We ran r2SCAN+rVV10 on MoMnSe4 (P-6m2, hexagonal) (at 600 K) and found that its median speed of heat-carrying phonons along the highest-κ direction is 2.3 km s⁻¹ and its median relaxation time τ of the heat carriers in the direction of maximum thermal conductivity is 16 ps.
When TiHfBa2N4 (P4mm, tetragonal) is calculated with r²SCAN, the dimensionless Fröhlich coupling strength for electrons is 1.30, the polaronic binding energy of a conduction electron is 67 meV, the polaronic electron mass is 0.54 m0 and the mean LO phonon frequency ωLO is 53 meV.